Simulation summary

## Hf2N2S [P-3m1], H interstitial
HSE06 results
(+/−) CTL above the VBM: 1.29 eV
(+/−) CTL below the CBM: 0.48 eV

## monoclinic hafnium(IV) oxide, Zr atom occupying a Hf lattice site next to an In atom occupying a Hf lattice site
HSE06 results
E_bind (EF = Ev + Eg/2, energy cost of separating the pair): 0.02 eV
E_bind (n-type limit, EF = Ec, energy cost of separating the pair): -0.09 eV
E_bind (neutral defects, energy cost of separating the pair): 0.01 eV